Simulation summary

According to r2SCAN meta-GGA, La2CdIn in Fm-3m has an E_form of -0.5 eV atom⁻¹. At the r2SCAN meta-GGA level, Cs₃As₂F₉ in P-3m1, No. 164 shows an E_form of -2.6 eV atom⁻¹. At the r²SCAN+rVV10 level, CaCeI₆ in C2/c, No. 15 shows an E_form of -1.5 eV atom⁻¹. According to r2SCAN meta-GGA, Mg₂Ag₃Sn₂ in Immm, No. 71 has an E_form of -0.1 eV atom⁻¹. According to r2SCAN meta-GGA, Ni₂Au in Fd-3m, No. 227 has an E_form of 0.1 eV atom⁻¹. According to r2SCAN meta-GGA, SrY₂Si₆ in P6/mmm, No. 191 has an E_form of -0.5 eV atom⁻¹. According to r2SCAN meta-GGA, CaLaAg₂ in P4/mmm, No. 123 has an E_form of -0.3 eV atom⁻¹. At the r2SCAN meta-GGA level, Sc₂GeN in P6₃/mmc, No. 194 shows an E_form of -1.4 eV atom⁻¹. According to r²SCAN+rVV10, RbNaLaBr₅ in C2/c, No. 15 has an E_form of -2.0 eV atom⁻¹. According to r²SCAN+rVV10, Cs₂KHTe in P4/mmm, No. 123 has an E_form of -0.9 eV atom⁻¹. According to r2SCAN meta-GGA, La₅YMg₆ in Cmmm, No. 65 has an E_form of -0.1 eV atom⁻¹. At the r2SCAN meta-GGA level, Mg₈Ga₃Sn₃ in P-1, No. 2 shows an E_form of -0.1 eV atom⁻¹. According to r2SCAN meta-GGA, ScZr in C2/m, No. 12 has an E_form of 0.0 eV atom⁻¹. According to r²SCAN+U, NpTaO4 in P2/c has an E_form of -3.4 eV atom⁻¹. According to r2SCAN meta-GGA, Pd₅Ge in C2/m, No. 12 has an E_form of -0.3 eV atom⁻¹. At the r2SCAN meta-GGA level, VPd₃ in I4/mmm, No. 139 shows an E_form of -0.3 eV atom⁻¹.